First-principles data

Q: What does vdW-DF-cx give for MgV2O5 (#63) (-1.2% uniaxial deformation along [001])?
A: The largest atomic spin magnetic moment is 0.989 Bohr magnetons.

Task: estimate the SevenNet-0 (machine-learned potential) result for SrCaCuO2F2 (#63).
Answer: atomic volume 13.9 Å^3/atom

Task: estimate the DFT (PBEsol) result for a free-standing 2D crystal of Ti2SSe3 (using the Sn2SSe3 cell parameters) (remark: doubtful: the cells may differ in a second way, such as a distortion that only some of them made, so their differences needn't come from the stated change).
Answer: ionisation energy 5.78 eV

Task: estimate the HSE06 hybrid DFT result for Ti5Cu6Al (#71) (+1.6% biaxial strain in (010), no Poisson relaxation).
Answer: net magnetization 0.43 μB/atom

Q: What does PBEsol+SOC give for TiPo (P63/mmc) (remark: doubtful: the average over energy may be far from the value at the Fermi level itself, and can even change the other way)?
A: The density of states within about 0.2 eV of the Fermi energy is 1.052 states/eV per atom.

When PtS (tetragonal, B17, P42/mmc) is measured, the band gap is 0.64 eV (polycrystal, thermal gap, p-type).
Task: estimate the GFN1-xTB (tight binding) result for platinum(II) sulfide (#84) ([100], [001] shear strain component = +0.75%).
Answer: theoretical Eg 0.37 eV

Q: What does MACE-MPA-0 (machine-learned potential) give for SrRu2Ga2 (#139)?
A: The lowest optical-branch frequency at the BZ center (negative for an imaginary mode) is 31.31 1/cm.

Task: estimate the SevenNet-l3i5 (machine-learned potential) result for CuTa2O6 (Cmmm).
Answer: E_form -2.24 eV per atom

Task: estimate the DFT (PBEsol) result for CoCu3Al (I4mm).
Answer: density of states within about 0.2 eV of the Fermi energy 0.757 states/eV per atom, spin polarisation of the electronic states near the Fermi level -56.01 % and largest atomic spin magnetic moment 1.311 Bohr magnetons

Q: What does DFT-LDA give for Mg3Pd3P4 (P-43m) (on the lattice of Mg3Cu3P4) (remark: doubtful)?
A: The density of states within about 0.2 eV of the Fermi energy is 0.409 states/eV per atom.

Task: estimate the MACE-MPA-0 (machine-learned potential) result for NbPd3Pt5 (#44).
Answer: bulk modulus K 231 GPa

Q: What does r2SCAN meta-GGA give for Ti3Fe4Ga (#123) (remark: doubtful: two programs disagree under PBEsol)?
A: The RI at 589 nm is 5.161, the imaginary part of the refractive index at 589 nm is 2.938 and the imaginary part of the refractive index at 193 nm is 2.429.